First-principles data

CaGeO3 (calcium metagermanate) (R-3, No. 148) / DFT (r2SCAN) / lowest optical phonon at the zone centre (negative if imaginary): 191.5 cm⁻¹ / mean electronic relative permittivity: 3.545 / long-wavelength refractive index (mean over directions): 1.883 / birefringence (extraordinary less ordinary index): -0.065
Zr2NbCo6Sn3 (Immm, No. 71) / DFT-PBEsol / lowest optical phonon at the zone centre (negative if imaginary): 93.99 cm⁻¹
Sr2BeP2 (Cmc2_1, No. 36) / DFT-PBEsol / lowest optical phonon at the zone centre (negative if imaginary): 77.06 cm⁻¹
CuBC4N4 (P-43m), -2.4% biaxial strain in the (111) plane / r2SCAN+D3(BJ) / lowest optical phonon at the zone centre (negative if imaginary): 62.42 cm⁻¹ / mean electronic relative permittivity: 3.175 / long-wavelength refractive index (mean over directions): 1.782 / birefringence (extraordinary less ordinary index): 0.042
SrCu (R-3m, No. 166), -3% [0001] uniaxial strain / DFT-PBEsol / lowest optical phonon at the zone centre (negative if imaginary): 74.41 cm⁻¹
NbNiGe (I4/mmm, No. 139) / DFT-PBEsol / lowest optical phonon at the zone centre (negative if imaginary): 120.8 cm⁻¹ / resistivity from phonons at 300 K (in the basal plane): 47.48 μΩ cm / resistivity from phonons at 300 K (along c): 25.14 μΩ cm / electron-phonon coupling constant λ: 0.251 / electrons' mean free path at 300 K: 4.586 nm
In3Ga2As2Bi3 (R3m, No. 160), constrained to the In3Ga2As2Sb3 lattice / DFT (r2SCAN) / lowest optical phonon at the zone centre (negative if imaginary): 18.66 cm⁻¹
C16 Zr2Ni / EAM (force field) / lowest optical phonon at the zone centre (negative if imaginary): 93.79 cm⁻¹
Lu3GeSe2 (Immm, No. 71) / PET-OMAD-S (machine-learned potential) / lowest optical phonon at the zone centre (negative if imaginary): 14.91 cm⁻¹
BeZn2SeTe2 (P6_3mc, No. 186), constrained to the BeZn2STe2 lattice / DFT (r2SCAN) / lowest optical phonon at the zone centre (negative if imaginary): 29.17 cm⁻¹
CsIO3 (caesium iodate) (Pmn2_1, No. 31) / PBEsol+D3(BJ) / lowest optical phonon at the zone centre (negative if imaginary): 58.81 cm⁻¹
Sr2ZnCdO2Se2 (Cm) / DFT-PBEsol / lowest optical phonon at the zone centre (negative if imaginary): 42.63 cm⁻¹ / mean electronic relative permittivity: 5.290 / long-wavelength refractive index (mean over directions): 2.300
LaTiBiO6 (P312) / DFT-PBEsol / lowest optical phonon at the zone centre (negative if imaginary): 71.53 cm⁻¹
D022 NbAl3 (I4/mmm), -1.6% biaxial strain in the (110) plane / MACE-MPA-0 (machine-learned potential) / lowest optical phonon at the zone centre (negative if imaginary): 206.2 cm⁻¹
TiW3S5Te3 (P3m1) / HSE06+D3(BJ) / lowest optical phonon at the zone centre (negative if imaginary): 21.18 cm⁻¹
FeSi-type RuGe, -1% [001] uniaxial strain / DFT (r2SCAN) / lowest optical phonon at the zone centre (negative if imaginary): 119.2 cm⁻¹
KAuH2 (Immm) / PET-OMAD-S (machine-learned potential) / lowest optical phonon at the zone centre (negative if imaginary): -42.79 cm⁻¹
Ti2GaGe3 (Amm2, No. 38), biaxially strained by +0.8% in the (001) plane / DFT-PBEsol / lowest optical phonon at the zone centre (negative if imaginary): 102.1 cm⁻¹
Ga3P2As (I-4m2, No. 119), under biaxial strain of -3% in the (001) plane, other dimensions fixed / DFT (r2SCAN) / lowest optical phonon at the zone centre (negative if imaginary): 77.66 cm⁻¹
CdZn2As2 (R-3m, No. 166) / r2SCAN+rVV10 / lowest optical phonon at the zone centre (negative if imaginary): -34.08 cm⁻¹
P2Se (P2_1/m, No. 11), biaxially strained by -0.75% in the (001) plane / rVV10 / lowest optical phonon at the zone centre (negative if imaginary): 62.35 cm⁻¹
Ag2ZnSiS4 (Pmn2_1, No. 31), biaxially strained by -1% in the (001) plane / DFT (r2SCAN) / lowest optical phonon at the zone centre (negative if imaginary): 35.12 cm⁻¹ / mean electronic relative permittivity: 5.857 / long-wavelength refractive index (mean over directions): 2.420
MoSi2-type Au2Al / DFT (r2SCAN) / lowest optical phonon at the zone centre (negative if imaginary): 86.75 cm⁻¹
ordered GaP0.75As0.25 (P3m1, No. 156) / GFN1-xTB (tight binding) / lowest optical phonon at the zone centre (negative if imaginary): 49.94 cm⁻¹